First-principles data

DFT (PBEsol) predicts that Hg₄SnSe₂Te₃ (R3̄m, rhombohedral) has a volume per atom of 26.1 Å3/atom.
r2SCAN meta-GGA predicts that FeRh₄AgGa₂ (P4/mmm, tetragonal) has a total magnetic moment per atom of 0.61 μB per atom.
TM predicts that Pd₂₀AgAu₃ (I4/mmm, tetragonal) (uniaxial [110] strain of +2.4%) has a density of states within about 0.4 eV of the Fermi energy of 1.461 states/eV per atom.
DFT (PBEsol) gives ordered YHf₁.₅Ti₀.₅Rh₃ (I4mm, tetragonal) a density of states within about 0.4 eV of the Fermi energy of 0.802 states/eV per atom.